First-principles data

At the GGA-PBEsol level, interstitial O at the Σ9 (221)[1-10] symmetric tilt grain boundary in fluorite CoSi2 (boundary loaded with 0.79 solute atoms per nm²) (remark: not checked against measurements) shows a minimum E_seg with respect to an equivalent bulk CoSi2 site (negative if bound) of -1.23 eV.